diamond (C), S_C–Al_C, charge 0, spin 1/2, about Cs symmetry, nucleus: C with 4 C at 1.51 to 1.58 Å, 2.43 Å from the atom with the most spin, mean of 2 alike
functional: HSE06
principal ¹³C hyperfine coupling constant of smallest magnitude: 23.4 MHz
¹³C hyperfine tensor eigenvalue with the second-largest absolute value: 25.0 MHz
¹³C hyperfine tensor eigenvalue with the largest absolute value: 26.5 MHz
core contribution to A_iso(¹³C): 0.86 MHz